DFT results

With r²SCAN+rVV10, we obtain for Ga₄SrSe₇ (Pmn2₁) an energy separation ΔE to the next valence band of 0.00 eV.

Calculations on C18H20N2NiO4 (P-1) with r²SCAN+rVV10 yield a mean atoms-in-molecules (AIM) charge on N of -0.69 e, a mean atoms-in-molecules (AIM) charge on H of 0.10 e, a mean atoms-in-molecules (AIM) charge on Ni of 1.06 e, a mean atoms-in-molecules (AIM) charge on C of 0.12 e and a mean atoms-in-molecules (AIM) charge on O of -0.98 e.